Calculated properties

binary-encounter-Bethe (BEB) theory on G0W0 levels//ωB97X-D3(BJ) predicts that gaseous Ir(C2H4)(CO) (name: carbonyl(ethylene)iridium) (remark: not checked against measurements) has a total electron-impact ionization cross section at the peak of 16.6 Å² and a position of the maximum in the electron ionisation cross-section of 72 eV.
binary-encounter-Bethe (BEB) theory on G0W0 levels//ωB97X-D3(BJ) gives gaseous AlFCl2 (name: dichlorofluoroaluminium) (remark: this method missed its lab check) a total electron-impact ionization cross section at the peak of 9.76 Å².
binary-encounter-Bethe (BEB) theory on G0W0 levels//ωB97X-D3(BJ) predicts that gaseous Ir(O2CH)3 (name: tris(formato)iridium) (remark: not checked against measurements) has a total electron-impact ionization cross section at the peak of 21.8 Å² and a position of the maximum in the electron ionisation cross-section of 90 eV.
binary-encounter-Bethe (BEB) theory on G0W0 levels//ωB97X-D3(BJ) gives gaseous Te(iPr)F (name: fluoro(isopropyl)tellurium) (remark: this method missed its lab check) a total electron-impact ionization cross section at the peak of 14.8 Å².
binary-encounter-Bethe (BEB) theory on G0W0 levels//ωB97X-D3(BJ) predicts that gaseous GaF3(PMe3) (name: trifluoro(trimethylphosphine)gallium) (remark: this method missed its lab check) has a total electron-impact ionization cross section at the peak of 18.2 Å².
binary-encounter-Bethe (BEB) theory on G0W0 levels//ωB97X-D3(BJ) gives gaseous BCpCl2 (name: dichloro(cyclopentadienyl)borane) (remark: this method missed its lab check) a total electron-impact ionization cross section at the peak of 20.4 Å².
binary-encounter-Bethe (BEB) theory on G0W0 levels//ωB97X-D3(BJ) predicts that gaseous IrHCl3 (name: trichlorohydridoiridium) (remark: not checked against measurements) has a total electron-impact ionization cross section at the peak of 16.7 Å² and a position of the maximum in the electron ionisation cross-section of 70 eV.
binary-encounter-Bethe (BEB) theory on Hartree-Fock orbitals with an ωB97M-V threshold gives gaseous ZnEt(nBu) (name: butyl(ethyl)zinc) (remark: this method missed its lab check) a total electron-impact ionization cross section at the peak of 19.3 Å².
binary-encounter-Bethe (BEB) theory on G0W0 levels//ωB97X-D3(BJ) gives gaseous SiH2(NEtMe) (name: (ethylmethylamido)dihydridosilicon) (remark: this method missed its lab check) a total electron-impact ionization cross section at the peak of 15.7 Å².
binary-encounter-Bethe (BEB) theory on Hartree-Fock orbitals with an ωB97M-V threshold gives gaseous GaMe(NMe2) (name: (dimethylamido)(methyl)gallium) (remark: this method missed its lab check) a total electron-impact ionization cross section at the peak of 14.0 Å².
binary-encounter-Bethe (BEB) theory on Hartree-Fock orbitals with an ωB97M-V threshold predicts that gaseous Si(SiMe3)Cl3 (name: trichloro(trimethylsilyl)silane) (remark: this method missed its lab check) has a total electron-impact ionization cross section at the peak of 23.1 Å².
binary-encounter-Bethe (BEB) theory on Hartree-Fock orbitals with an ωB97M-V threshold predicts that gaseous Zn(iPr)2 (name: diisopropylzinc) (remark: this method missed its lab check) has a total electron-impact ionization cross section at the peak of 19.4 Å².
binary-encounter-Bethe (BEB) theory on G0W0 levels//ωB97X-D3(BJ) gives gaseous HfCpMe2 (name: (cyclopentadienyl)dimethylhafnium) (remark: not checked against measurements) a total electron-impact ionization cross section at the peak of 24.7 Å² and a position of the maximum in the electron ionisation cross-section of 67 eV.
binary-encounter-Bethe (BEB) theory on G0W0 levels//ωB97X-D3(BJ) gives gaseous W(NO) (name: nitrosyltungsten) (remark: not checked against measurements; a ground state's spin is unsure; spin-contaminated) a total electron-impact ionization cross section at the peak of 10.7 Å² and a position of the maximum in the electron ionisation cross-section of 68 eV.
binary-encounter-Bethe (BEB) theory on G0W0 levels//ωB97X-D3(BJ) predicts that gaseous Se(OMe) (name: methoxoselenium) (remark: this method missed its lab check) has a total electron-impact ionization cross section at the peak of 8.99 Å².
binary-encounter-Bethe (BEB) theory on G0W0 levels//ωB97X-D3(BJ) gives gaseous MoBr5 (name: molybdenum pentabromide) (remark: not checked against measurements) a total electron-impact ionization cross section at the peak of 27.0 Å² and a position of the maximum in the electron ionisation cross-section of 61 eV.
binary-encounter-Bethe (BEB) theory on G0W0 levels//ωB97X-D3(BJ) predicts that gaseous SiMe2(NMe2) (name: (dimethylamido)dimethylsilicon) (remark: this method missed its lab check) has a total electron-impact ionization cross section at the peak of 19.0 Å².
binary-encounter-Bethe (BEB) theory on G0W0 levels//ωB97X-D3(BJ) gives gaseous RuMeCl2 (name: dichloro(methyl)ruthenium) (remark: not checked against measurements) a total electron-impact ionization cross section at the peak of 15.9 Å² and a position of the maximum in the electron ionisation cross-section of 71 eV.
binary-encounter-Bethe (BEB) theory on G0W0 levels//ωB97X-D3(BJ) gives gaseous Si(OMe)4 (name: tetramethoxysilane) (remark: this method missed its lab check) a total electron-impact ionization cross section at the peak of 21.5 Å².
binary-encounter-Bethe (BEB) theory on Hartree-Fock orbitals with an ωB97M-V threshold predicts that gaseous SbOF2 (name: difluorooxoantimony) (remark: this method missed its lab check) has a total electron-impact ionization cross section at the peak of 6.36 Å².
binary-encounter-Bethe (BEB) theory on G0W0 levels//ωB97X-D3(BJ) gives gaseous CBr3 (name: tribromomethyl radical) (remark: this method missed its lab check) a total electron-impact ionization cross section at the peak of 14.6 Å².
binary-encounter-Bethe (BEB) theory on Hartree-Fock orbitals with an ωB97M-V threshold gives gaseous Si(OH)(OtBu)2 (name: bis(tert-butoxo)(hydroxo)silicon) (remark: this method missed its lab check) a total electron-impact ionization cross section at the peak of 27.6 Å².
binary-encounter-Bethe (BEB) theory on G0W0 levels//ωB97X-D3(BJ) gives gaseous Fe(CO)4(PH3) (name: tetracarbonyl(phosphine)iron) (remark: not checked against measurements) a total electron-impact ionization cross section at the peak of 20.5 Å² and a position of the maximum in the electron ionisation cross-section of 91 eV.
binary-encounter-Bethe (BEB) theory on G0W0 levels//ωB97X-D3(BJ) gives gaseous SiF2(OSiH3) (name: difluoro(siloxo)silicon) (remark: this method missed its lab check) a total electron-impact ionization cross section at the peak of 10.0 Å².